Relaxed structures from a DFT study of interstitial O near the interface of amorphous HfO2 on amorphous InGa3Zn2O8

They can include metastable forms and reference structures, such as a clean host or a free molecule. Learned potentials proposed many of the starting structures, and made any amorphous part.

A periodic cell (Ga30Hf40In10O161Zn20, charge -1, net moment 1 μB), relaxed in HSE06:
261
Lattice="11 0 0 0 11 0 0 0 25.96" pbc="T T T"
O 6.261 8.397 0.006
Ga 0.835 4.866 0.167
O 0.607 1.338 0.367
Ga 1.789 9.344 0.572
O 4.48 5.761 0.74
O 4.321 10.981 0.652
O 0.524 8.031 0.802
O 10.239 5.843 0.943
O 3.429 8.457 0.929
Zn 4.753 1.891 0.985
In 9.726 2.442 1.101
O 7.67 9.983 1.297
Zn 7.265 0.862 1.702
O 1.791 5.491 1.673
O 7.157 5.838 1.703
Zn 7.062 7.961 1.773
In 9.738 9.825 1.828
O 0.96 10.356 1.924
Ga 1.369 1.262 2.123
O 3.114 2.006 2.145
O 6.226 2.596 2.133
Zn 5.685 4.563 2.108
Ga 4.486 9.759 2.087
Ga 0.478 6.758 2.26
O 9.007 7.793 2.332
O 0.542 2.985 2.388
O 9.314 0.866 2.481
Ga 8.862 5.623 2.542
In 3.44 6.735 2.511
O 8.911 3.734 2.584
Zn 2.563 3.815 2.669
O 5.216 8.058 2.865
O 5.734 0.043 3.019
O 1.677 7.849 3.134
O 4.181 4.828 3.348
O 3.256 10.189 3.374
Zn 7.548 2.884 3.637
O 10.562 5.778 3.558
Zn 3.987 0.994 3.676
Ga 1.454 9.649 3.725
Ga 0.1 4.029 3.881
O 10.275 9.639 3.958
O 1.16 0.726 4.086
O 8.11 6.109 4.275
In 10.084 0.773 4.513
In 9.064 7.962 4.505
Ga 6.733 10.705 4.496
O 1.841 4.148 4.556
Ga 5.525 7.927 4.699
O 7.144 8.949 4.668
O 3.35 6.731 4.847
O 8.029 1.004 4.954
O 6.509 3.675 4.993
O 10.251 2.916 5.07
Ga 3.39 4.931 5.161
O 3.677 1.901 5.281
Ga 7.163 5.254 5.572
O 1.574 9.267 5.571
O 5.927 6.58 5.844
O 4.391 8.813 5.919
O 5.905 0.301 6.034
In 1.916 1.16 6.05
Ga 2.714 7.94 6.037
Zn 5.096 2.861 6.106
O 9.761 7.858 6.459
O 10.776 0.249 6.559
Ga 7.531 1.104 6.8
Ga 10.529 3.325 6.838
O 4.072 4.45 6.818
Zn 0.058 9.26 6.759
Ga 4.747 10.274 6.981
O 8.084 5.061 7.163
O 10.654 5.074 7.289
O 1.082 2.491 7.413
O 3.109 10.983 7.431
O 6.406 2.384 7.506
Zn 5.738 7.489 7.516
O 9.136 2.268 7.588
Ga 9.233 6.502 7.611
O 2.108 7.361 7.686
O 8.288 10.759 7.893
O 5.868 9.395 8.091
Ga 9.964 0.601 8.223
Zn 1.001 5.822 8.336
O 7.624 7.379 8.353
In 7.787 3.621 8.678
Ga 4.264 4.692 8.738
O 0.538 9.818 8.693
Ga 7.614 9.208 8.808
O 4.618 6.62 8.88
Ga 2.338 10.364 8.992
Zn 5.475 1.785 9.075
Zn 1.899 2.567 9.136
O 3.854 2.912 9.216
O 10.333 6.834 9.199
Ga 2.902 7.323 9.44
O 6.071 4.581 9.558
O 2.454 5.418 9.641
O 3.497 9.082 9.611
O 9.97 0.949 10.033
Ga 10.845 8.676 10.024
O 2.117 0.781 10.104
O 7.197 2.044 10.056
O 9.065 9.223 10.095
O 4.835 0.422 10.186
In 6.431 6.558 10.201
O 8.884 4.191 10.43
O 6.539 8.787 10.457
O 1.408 7.802 10.632
O 0.935 3.21 10.653
Ga 9.631 5.874 10.671
Ga 4.933 9.686 10.666
Ga 8.357 0.934 10.97
Zn 0.576 0.485 11.162
O 8.227 6.836 11.231
In 3.794 1.785 11.379
Ga 1.851 4.656 11.427
Zn 7.182 3.406 11.584
O 0.029 5.378 11.728
Ga 8.046 8.777 11.679
O 3.561 3.873 11.761
O 5.116 6.642 11.837
O 0.159 9.611 11.861
In 10.261 3.171 12.01
O 7.852 10.643 12.145
O 8.43 2.123 12.437
O 4.621 9.394 12.409
Ga 4.707 5.038 12.528
Ga 1.172 8.041 12.514
O 5.698 1.402 12.555
O 10.991 1.307 12.813
O 2.808 0.885 12.937
O 2.164 6.334 12.881
O 6.274 4.206 13.011
Zn 5.742 8 13.193
O 1.304 3.723 13.291
O 10.637 7.433 13.448
O 7.63 8.237 13.371
Zn 10.302 10.449 13.406
Zn 3.511 10.189 13.666
O 9.734 4.222 13.821
Hf 0.277 5.537 13.869
Hf 7.277 0.889 13.994
Hf 1.538 1.929 14.072
O 2.135 8.64 14.079
O 4.302 5.255 14.381
Zn 8.934 7.456 14.548
Hf 3.176 6.926 14.729
O 8.858 10.77 14.65
O 5.679 2.116 14.836
O 4.927 7.949 14.962
Hf 5.779 4.095 15.067
O 0.487 10.814 15.055
O 8.388 2.205 15.297
O 6.077 10.665 15.273
O 1.666 5.666 15.394
O 2.959 2.409 15.518
O 3.283 10.58 15.549
O 7.358 5.133 15.63
O 10.084 5.973 15.622
O 0.323 2.248 15.697
Hf 9.146 4.098 15.809
Hf 9.865 0.878 16.035
Hf 4.563 1.004 16.148
Hf 1.549 9.49 16.137
O 7.948 7.952 16.156
Hf 6.149 8.904 16.421
O 2.68 7.693 16.615
O 10.98 8.137 16.727
Hf 1.776 3.002 17.133
O 5.415 4.03 17.062
O 10.942 4.141 17.07
Hf 0.669 6.232 17.08
O 10.04 10.422 17.459
O 5.916 1.241 17.637
O 5.476 7.223 17.562
O 8.434 4.305 17.73
Hf 9.111 8.528 17.744
O 9.495 1.875 17.845
Hf 6.839 5.645 17.823
O 3.468 1.92 17.908
O 4.907 9.746 17.913
O 7.448 9.714 17.918
O 2.119 10.116 17.894
O 2.157 4.83 18.021
Hf 3.669 8.101 18.432
O 1.008 1.775 18.535
O 8.232 6.875 18.69
Hf 5.253 2.874 18.806
Hf 10.029 3.672 18.902
O 10.745 5.783 18.919
O 1.647 7.53 19.001
Hf 10.063 0.46 19.201
Hf 6.387 10.967 19.224
Hf 2.649 0.516 19.312
O 6.086 4.775 19.46
O 10.124 8.461 19.547
O 3.822 6.463 19.668
O 6.885 2.117 19.808
Hf 1.762 5.634 19.915
O 4.599 0.954 19.998
O 3.242 9.438 20.093
O 8.358 10.831 20.105
O 0.749 10.81 20.167
O 0.713 3.91 20.328
O 8.846 4.551 20.285
O 9.851 2.099 20.431
O 4.173 3.466 20.443
Hf 9.448 6.53 20.445
Hf 0.947 8.794 20.509
O 6.128 9.78 20.937
O 2.338 1.623 21.126
Hf 4.712 5.349 21.188
Hf 7.556 3.309 21.275
O 0.391 6.816 21.274
O 8.044 7.713 21.325
Hf 0.53 2.295 21.52
O 2.636 5.618 21.746
Hf 8.096 9.658 21.794
Hf 4.354 9.072 21.867
O 10.256 9.492 21.936
Hf 4.184 2.024 21.998
O 6.601 4.94 22.006
O 5.272 7.21 22.009
O 2.264 8.463 22.149
O 6.194 2.176 22.507
O 9.107 5.748 22.491
O 4.208 10.982 22.531
O 8.665 2.832 22.908
O 4.203 3.985 22.907
Hf 7.212 6.712 22.952
O 0.44 3.471 23.123
Hf 1.61 6.792 23.071
O 0.419 0.938 23.232
O 7.163 8.745 23.47
O 8.661 10.765 23.494
Hf 10.644 10.162 23.745
Hf 9.639 4.377 23.846
O 3.142 1.718 24.03
O 0.302 8.218 23.966
O 4.26 8.935 24.019
Hf 7.079 2.229 24.4
O 3.074 6.378 24.409
O 0.278 5.801 24.498
O 5.756 5.983 24.469
Hf 3.908 10.868 24.566
O 6.072 0.334 24.679
Hf 1.246 2.193 24.664
O 8.423 6.656 24.747
Hf 4.115 4.503 24.785
O 8.002 3.969 25.015
O 1.926 10.291 24.983
Hf 7.474 9.96 25.133
O 5.398 3.026 25.405
Hf 10.165 7.368 25.394
Hf 4.597 7.467 25.378
O 10.642 3.507 25.526
O 2.298 3.841 25.459
O 9.585 9.425 25.512
Zn 7.183 5.511 25.796
O 8.2 1.339 25.885

A periodic cell (Ga30Hf40In10O161Zn20, charge -1, net moment 1 μB), relaxed in HSE06:
261
Lattice="11 0 0 0 11 0 0 0 25.96" pbc="T T T"
O 6.315 8.386 0.021
Ga 0.893 4.851 0.176
O 0.668 1.334 0.372
Ga 1.827 9.347 0.56
O 4.532 5.755 0.744
O 4.291 10.98 0.657
O 0.562 8.035 0.818
O 10.293 5.832 0.941
O 3.465 8.456 0.913
Zn 4.778 1.879 0.999
In 9.775 2.434 1.103
O 7.73 9.96 1.32
Zn 7.31 0.849 1.703
O 1.844 5.49 1.673
O 7.199 5.843 1.721
Zn 7.095 7.957 1.801
In 9.797 9.805 1.843
O 1.04 10.351 1.938
Ga 1.413 1.27 2.14
O 6.248 2.6 2.133
Zn 5.726 4.562 2.109
Ga 4.506 9.762 2.089
O 3.162 2.008 2.183
Ga 0.522 6.752 2.267
O 9.047 7.774 2.349
O 0.598 3.001 2.398
O 9.373 0.855 2.474
Ga 8.909 5.597 2.547
In 3.475 6.75 2.464
O 8.922 3.711 2.559
Zn 2.627 3.821 2.705
O 5.223 8.063 2.87
O 5.77 0.036 2.961
O 1.722 7.842 3.14
O 4.231 4.886 3.369
O 10.606 5.765 3.547
O 3.341 10.148 3.462
Zn 7.584 2.828 3.63
Zn 4.034 0.981 3.717
Ga 1.511 9.645 3.741
Ga 0.163 4.039 3.899
O 10.303 9.629 3.974
O 1.187 0.725 4.079
O 8.196 6.048 4.299
Ga 6.742 10.633 4.444
In 10.096 0.771 4.515
In 9.06 7.95 4.503
O 1.896 4.247 4.561
Ga 5.445 7.867 4.721
O 7.1 8.872 4.664
O 8.011 0.959 4.908
O 3.447 6.863 4.871
O 6.582 3.579 5.038
O 10.274 2.921 5.051
Ga 3.454 5.03 5.162
O 3.664 1.954 5.269
Ga 7.215 5.183 5.544
O 1.62 9.275 5.59
O 5.885 6.417 5.71
O 5.837 0.218 5.928
In 1.9 1.237 6.049
Zn 5.068 2.897 6.124
Ga 2.741 7.975 6.133
O 4.551 8.654 6.312
O 9.747 7.876 6.445
O 10.819 0.301 6.537
Ga 7.425 1.057 6.746
Zn 0.039 9.286 6.721
Ga 10.467 3.352 6.832
O 4.07 4.504 6.83
Ga 4.735 10.334 7.088
O 10.528 5.111 7.245
O 7.938 5.145 7.253
O 3.046 0.012 7.412
O 1.057 2.587 7.386
Zn 5.635 7.182 7.433
O 6.306 2.302 7.52
O 9.07 2.297 7.552
Ga 9.104 6.591 7.609
O 2.016 7.359 7.696
O 8.325 10.711 7.689
Ga 9.903 0.615 8.165
O 7.405 7.588 8.159
Zn 0.882 5.835 8.289
O 5.837 10.281 8.512
In 7.678 3.583 8.66
O 0.434 9.814 8.66
Ga 4.171 4.651 8.77
Ga 7.456 9.348 8.759
O 4.505 6.608 8.895
Ga 2.223 10.373 8.952
Zn 5.365 1.594 9.1
Zn 1.797 2.574 9.141
O 3.76 2.897 9.227
O 10.193 6.86 9.184
Ga 2.777 7.352 9.46
O 3.441 9.108 9.507
O 5.99 4.591 9.577
O 2.325 5.441 9.616
O 9.856 0.937 9.975
O 7.076 2.04 10.035
Ga 10.713 8.712 10.016
O 8.905 9.219 10.008
O 1.973 0.776 10.067
In 6.231 6.563 10.264
O 8.785 4.168 10.437
O 4.657 0.54 10.481
O 6.358 8.736 10.459
O 0.798 3.212 10.645
O 1.32 7.887 10.639
Ga 4.808 9.757 10.648
Ga 9.523 5.859 10.65
Ga 8.26 0.978 10.934
O 8.093 6.819 11.147
Zn 0.471 0.486 11.162
Ga 1.691 4.695 11.345
In 3.521 1.877 11.5
Zn 7.058 3.479 11.524
Ga 7.913 8.73 11.59
O 10.971 5.478 11.674
O 3.361 3.946 11.806
O 10.931 9.603 11.835
O 4.975 6.607 11.917
In 10.105 3.207 12.066
O 7.877 10.609 12.089
O 8.208 2.125 12.439
O 4.391 9.376 12.38
Ga 1.025 8.108 12.548
O 5.357 1.34 12.696
O 10.716 1.259 12.732
Ga 4.554 5.018 12.655
O 2.062 6.4 12.905
O 2.441 0.949 12.981
O 6.096 4.092 13.008
Zn 9.687 10.597 13.082
Zn 5.598 8.065 13.169
O 0.993 3.692 13.293
O 7.508 8.249 13.31
O 10.502 7.447 13.465
Zn 3.314 10.295 13.603
O 9.439 4.508 13.66
Hf 0.203 5.569 13.851
Hf 6.956 1.087 14.017
O 1.974 8.695 14.125
Hf 1.142 1.901 14.202
O 4.287 5.252 14.498
Zn 8.804 7.402 14.462
O 8.616 0.015 14.673
Hf 3.123 6.941 14.717
O 5.178 2.016 14.942
O 4.886 7.976 14.978
O 7.6 2.659 15.137
Hf 5.839 3.973 15.115
O 10.342 2.443 15.232
O 0.447 0.085 15.3
O 6.052 10.635 15.307
O 1.635 5.697 15.354
O 3.155 10.594 15.517
O 2.319 2.509 15.676
Hf 9.075 4.074 15.674
O 7.258 5.281 15.676
O 10.112 5.869 15.676
Hf 9.723 0.786 16.097
O 8.017 8.005 16.117
Hf 1.481 9.527 16.173
Hf 4.598 0.694 16.348
Hf 6.173 8.842 16.38
O 2.638 7.709 16.615
O 10.968 8.103 16.744
O 0.093 3.98 17.115
O 5.437 4.019 17.117
Hf 0.69 6.207 17.055
Hf 1.916 3.095 17.456
O 10.106 10.354 17.532
O 5.499 7.271 17.6
O 6.069 1.227 17.7
O 8.471 4.287 17.653
O 4.849 9.844 17.698
Hf 6.843 5.635 17.777
Hf 9.123 8.489 17.777
O 9.443 1.805 17.876
O 2.186 10.05 17.934
O 3.567 1.857 17.959
O 2.281 5.009 18.032
O 7.448 9.674 17.967
Hf 3.657 8.15 18.405
O 1.029 1.639 18.571
O 8.251 6.842 18.682
Hf 5.362 2.855 18.83
Hf 10.013 3.638 18.84
O 10.772 5.766 18.898
O 1.675 7.584 19.064
Hf 10.185 0.445 19.232
Hf 6.54 0.009 19.298
Hf 2.738 0.437 19.376
O 6.128 4.771 19.469
O 10.13 8.424 19.595
O 3.861 6.52 19.701
O 6.994 2.116 19.868
Hf 1.803 5.688 19.932
O 4.709 0.94 20.037
O 3.411 9.463 20.085
O 0.846 3.864 20.189
O 8.877 4.525 20.25
O 0.838 10.756 20.232
O 8.466 10.827 20.156
O 9.929 2.104 20.445
O 4.224 3.448 20.435
Hf 9.471 6.489 20.43
Hf 0.925 8.764 20.574
O 6.224 9.773 20.974
O 2.41 1.602 21.13
Hf 4.766 5.344 21.153
Hf 7.642 3.311 21.331
O 0.409 6.766 21.305
O 8.1 7.687 21.348
Hf 0.615 2.34 21.5
O 2.683 5.59 21.752
Hf 8.173 9.63 21.832
Hf 4.438 9.05 21.867
Hf 4.257 2.012 22
O 6.638 4.921 22.016
O 5.34 7.19 22.029
O 10.319 9.462 21.982
O 2.332 8.426 22.125
O 6.257 2.16 22.537
O 9.131 5.676 22.463
O 4.266 10.964 22.536
O 4.257 3.968 22.903
O 8.721 2.817 22.965
Hf 7.262 6.682 22.955
O 0.49 3.495 23.106
Hf 1.675 6.767 23.082
O 0.464 0.949 23.223
O 7.244 8.714 23.507
O 8.725 10.753 23.521
Hf 10.723 10.165 23.78
Hf 9.673 4.388 23.887
O 3.186 1.705 24.029
O 0.376 8.206 23.982
O 4.305 8.922 24.024
Hf 7.123 2.209 24.429
O 3.137 6.362 24.413
O 0.34 5.791 24.508
O 5.819 5.967 24.484
Hf 3.944 10.856 24.561
O 6.106 0.31 24.711
Hf 1.291 2.188 24.657
O 8.516 6.57 24.728
Hf 4.17 4.486 24.776
O 1.934 10.28 24.956
O 8.05 3.936 25.071
Hf 7.533 9.955 25.156
O 5.436 3.007 25.414
Hf 10.227 7.356 25.397
Hf 4.66 7.456 25.374
O 10.701 3.493 25.53
O 2.352 3.832 25.455
O 9.645 9.409 25.528
Zn 7.235 5.496 25.818
O 8.248 1.297 25.897

A periodic cell (Ga30Hf40In10O161Zn20, charge -2), relaxed in HSE06:
261
Lattice="11 0 0 0 11 0 0 0 25.96" pbc="T T T"
O 6.343 8.353 0.021
Ga 0.881 4.849 0.181
O 0.643 1.316 0.346
Ga 1.825 9.311 0.57
O 4.43 5.841 0.66
O 4.402 10.99 0.661
O 0.627 7.936 0.771
O 3.493 8.492 0.899
Zn 4.814 1.911 1.018
O 10.274 5.816 0.96
In 9.745 2.41 1.095
O 7.675 9.965 1.333
O 1.835 5.425 1.696
Zn 7.273 0.801 1.775
O 7.137 5.738 1.799
Zn 7.045 7.904 1.831
In 9.73 9.81 1.851
O 0.938 10.31 1.905
Ga 1.397 1.223 2.119
O 3.143 1.985 2.141
Ga 4.518 9.743 2.1
O 6.32 2.465 2.21
Ga 0.553 6.71 2.275
O 9.004 7.759 2.307
O 0.575 2.939 2.392
O 9.324 0.866 2.526
Ga 8.914 5.606 2.533
In 3.529 6.685 2.467
O 8.973 3.706 2.605
Zn 2.597 3.774 2.713
Zn 5.959 4.366 2.689
O 5.225 8.037 2.904
O 1.765 7.814 3.096
O 5.729 10.972 3.119
O 3.231 10.197 3.316
O 4.194 4.809 3.391
O 10.612 5.753 3.559
Zn 4.018 0.962 3.675
Ga 1.479 9.599 3.703
Zn 7.816 2.655 3.754
Ga 0.109 3.989 3.873
O 10.267 9.594 3.949
O 1.173 0.681 4.079
O 8.187 6.087 4.269
In 9.048 7.956 4.518
In 10.106 0.697 4.554
O 1.842 4.144 4.582
Ga 6.666 10.658 4.648
O 6.5 3.713 4.733
O 7.138 8.909 4.679
Ga 5.477 7.938 4.787
O 3.393 6.743 4.902
O 8.019 0.975 4.998
O 10.235 2.87 5.052
O 3.696 1.928 5.239
Ga 3.376 4.946 5.211
Ga 7.214 5.202 5.502
O 1.523 9.188 5.532
O 5.923 6.468 5.783
O 4.381 8.936 5.915
In 1.981 1.072 6.031
Zn 5.143 2.857 6.035
Ga 2.781 8.005 6.066
O 5.913 0.287 6.201
O 10.795 0.19 6.544
O 9.712 7.837 6.492
Ga 10.557 3.254 6.828
Zn 0.065 9.199 6.776
Ga 7.534 1.092 6.895
O 4.079 4.397 6.864
O 8.131 4.95 7.062
O 10.694 5.022 7.217
Ga 4.878 10.209 7.32
O 1.126 2.424 7.392
O 6.438 2.5 7.436
O 3.064 10.865 7.371
O 9.17 2.215 7.581
Ga 9.283 6.393 7.591
Zn 5.875 7.126 7.555
O 2.162 7.358 7.692
O 6.187 8.986 7.708
O 8.321 10.706 7.907
Ga 9.991 0.536 8.21
Zn 1.035 5.831 8.223
O 7.71 7.078 8.498
In 7.832 3.623 8.681
Ga 7.698 9.02 8.726
O 0.575 9.819 8.687
Ga 4.243 4.623 8.797
Zn 5.451 1.801 9.044
O 4.649 6.492 8.952
Ga 2.38 10.312 8.972
Zn 1.897 2.437 9.127
O 10.443 6.818 9.135
O 5.113 10.97 9.149
O 3.851 2.861 9.371
Ga 2.914 7.273 9.466
O 3.559 9.003 9.535
O 2.422 5.363 9.577
O 6.086 4.454 9.722
O 7.224 1.952 9.874
O 10.037 0.907 9.999
Ga 10.909 8.689 10.032
O 9.105 9.081 9.998
O 2.314 0.69 10.184
O 9.097 4.189 10.247
In 6.444 6.455 10.336
O 6.545 8.717 10.39
Ga 4.994 9.742 10.515
Ga 9.693 5.891 10.586
O 0.941 3.055 10.664
O 1.465 7.85 10.674
Ga 8.383 0.951 10.86
Zn 0.672 0.551 11.201
Ga 1.744 4.596 11.277
O 8.283 6.766 11.286
Zn 6.669 3.139 11.495
In 3.659 1.955 11.575
Ga 8.071 8.691 11.59
O 0.12 5.451 11.652
O 3.422 4.04 11.841
O 0.092 9.655 11.841
O 5.053 6.735 11.883
In 10.084 3.237 12.013
O 8.036 10.569 11.989
O 5.579 1.486 12.17
O 8.225 2.155 12.325
O 4.605 9.695 12.284
Ga 1.102 8.152 12.57
O 10.763 1.315 12.713
Ga 4.582 5.173 12.664
O 2.517 1.014 12.998
O 6.097 4.189 12.99
O 2.148 6.502 12.989
Zn 5.652 8.215 13.117
Zn 9.743 10.666 13.062
O 1.049 3.708 13.301
O 7.561 8.297 13.308
O 10.56 7.465 13.431
O 9.503 4.541 13.619
Zn 3.35 10.317 13.595
Hf 0.277 5.589 13.828
Hf 6.841 1.167 13.865
O 2.039 8.797 14.125
Hf 1.15 1.933 14.205
O 4.321 5.35 14.514
Zn 8.842 7.412 14.455
O 8.548 0.142 14.583
Hf 3.146 7.003 14.757
O 5.143 2.068 14.873
O 4.885 8.105 14.901
O 7.57 2.724 15.015
Hf 5.841 4.016 15.078
O 10.332 2.478 15.226
O 6.009 10.709 15.233
O 0.39 0.104 15.263
O 1.651 5.733 15.378
O 3.13 10.684 15.515
Hf 9.056 4.122 15.606
O 7.256 5.336 15.639
O 10.109 5.915 15.633
O 2.314 2.54 15.695
Hf 9.656 0.824 16.048
O 8.012 8.079 16.092
Hf 1.472 9.596 16.171
Hf 4.59 0.782 16.318
Hf 6.162 8.919 16.351
O 2.629 7.788 16.622
O 10.954 8.151 16.729
Hf 0.661 6.25 17.044
O 0.084 4.031 17.1
O 5.443 4.045 17.089
Hf 1.898 3.146 17.466
O 5.48 7.32 17.535
O 10.07 10.406 17.505
O 8.459 4.33 17.602
O 6.055 1.27 17.692
Hf 6.826 5.68 17.745
O 4.831 9.891 17.666
O 9.414 1.846 17.849
Hf 9.103 8.54 17.763
O 2.163 10.119 17.931
O 3.555 1.916 17.971
O 2.269 5.062 18.031
O 7.425 9.731 17.953
Hf 3.647 8.208 18.405
O 1.002 1.693 18.574
O 8.228 6.887 18.657
Hf 5.354 2.908 18.826
Hf 9.979 3.677 18.806
O 10.747 5.812 18.879
O 1.659 7.64 19.061
Hf 10.169 0.495 19.208
Hf 6.53 0.063 19.307
Hf 2.729 0.49 19.382
O 6.085 4.841 19.431
O 10.103 8.467 19.585
O 3.854 6.586 19.702
O 6.987 2.165 19.862
Hf 1.78 5.74 19.922
O 4.704 0.977 20.036
O 3.404 9.518 20.079
O 0.818 3.912 20.176
O 8.835 4.562 20.208
O 0.816 10.801 20.221
O 8.458 10.862 20.157
O 9.898 2.151 20.436
O 4.229 3.485 20.443
Hf 9.446 6.516 20.415
Hf 0.894 8.808 20.575
O 6.22 9.809 20.986
O 2.395 1.658 21.127
Hf 4.748 5.386 21.154
Hf 7.653 3.334 21.347
O 0.381 6.801 21.288
O 8.085 7.704 21.345
Hf 0.592 2.39 21.491
O 2.659 5.618 21.731
Hf 8.171 9.645 21.834
Hf 4.42 9.086 21.872
Hf 4.245 2.056 22.02
O 6.624 4.941 21.993
O 5.337 7.222 22.042
O 10.314 9.491 21.98
O 2.305 8.456 22.118
O 9.113 5.67 22.441
O 4.241 0 22.536
O 6.25 2.189 22.533
O 4.241 4.003 22.918
O 8.7 2.849 22.998
Hf 7.261 6.68 22.97
O 0.458 3.518 23.108
Hf 1.646 6.788 23.076
O 0.459 0.958 23.211
O 7.299 8.698 23.532
O 8.728 10.759 23.531
Hf 10.712 10.181 23.791
Hf 9.626 4.435 23.943
O 3.171 1.721 24.039
O 0.323 8.21 23.977
O 4.314 8.964 24.006
O 3.136 6.401 24.347
Hf 7.117 2.201 24.439
O 0.323 5.801 24.52
O 5.829 5.964 24.481
Hf 1.27 2.206 24.646
Hf 3.944 10.878 24.579
O 6.11 0.31 24.66
O 8.527 6.44 24.743
Hf 4.158 4.518 24.811
O 1.946 10.272 24.978
O 8.043 3.893 25.151
Hf 7.522 9.971 25.177
O 5.429 3.016 25.42
O 2.333 3.849 25.437
Hf 10.197 7.357 25.42
Hf 4.655 7.475 25.362
O 10.687 3.493 25.538
O 9.632 9.402 25.56
O 8.24 1.249 25.893
Zn 7.136 5.419 25.889
